We ran r2SCAN on SrAl2(PO4)2F2 (space group P212121) and found that its average vibrational frequency of the strontium atoms is 128 1/cm, its average vibrational frequency of the aluminum atoms is 437 1/cm, its average vibrational frequency of the phosphorus atoms is 663 1/cm, its average vibrational frequency of the oxygen atoms is 546 1/cm and its average vibrational frequency of the fluorine atoms is 365 1/cm. We ran r2SCAN on intermetallic CaMgAu (space group Pnma, no. 62) and found that its average vibrational frequency of the calcium atoms is 152 1/cm, its average vibrational frequency of the magnesium atoms is 204 1/cm and its average vibrational frequency of the gold atoms is 66 1/cm.